Simulation summary

Compound	Case	Theory	Remark	Largest C-Sn-O angle [degrees]
gaseous SnMe3(OiPr)⁻	doublet, anion of: isopropoxotrimethyltin	ωB97X-D3(BJ)	the ion is at best metastable	168